When the point defect Cd_Ge in rutile germania (charge -1, spin 1/2, about D2h symmetry, nucleus: Ge with 6 O at 1.79 to 1.93 Å, 3.48 Å from the atom with the most spin, mean of 4 alike) is calculated with r2SCAN on HSE06 geometries, the quadrupole coupling eQVzz/h of ⁷³Ge is 39.0 MHz and the net spin on the atom (in its Voronoi cell) is 0.000 electrons.

We ran PBEsol on HSE06 geometries on the (Zr_Y + Ge_Y) complex in bixbyite yttria (charge +1, spin 1/2, on the Y site with 6 O at a mean 2.28 Å and the Y site with 6 O at a mean 2.28 Å, about C1 symmetry, nucleus: Ge with 3 O at 1.84 to 1.90 Å, part of the defect and with the most spin) (remark: this charge is never the stable one) and found that its quadrupole coupling eQVzz/h of ⁷³Ge is -15.1 MHz and its net spin on the atom (in its Voronoi cell) is 0.427 electrons.

We ran PBEsol on HSE06 geometries on the (Ge_Al + C_Al) complex in alpha-aluminum oxide (charge -1, spin 1/2, about C3 symmetry, nucleus: Ge with 3 O at 1.89 Å and 1 C at 1.91 Å, part of the defect and with the most spin) (remark: this charge is never the stable one) and found that its quadrupole coupling eQVzz/h of ⁷³Ge is 114 MHz and its net spin on the atom (in its Voronoi cell) is 0.428 electrons.

When the (O_i + Ge_La) complex in A-lanthana (charge +2, spin 1/2, about C1 symmetry, nucleus: Ge with 4 O at 1.76 to 1.81 Å, part of the defect, 2.79 Å from the atom with the most spin) is calculated with DD-PBE0 on HSE06 geometries, the quadrupole coupling eQVzz/h of ⁷³Ge is -38.0 MHz and the net spin on the atom (in its Voronoi cell) is -0.001 electrons.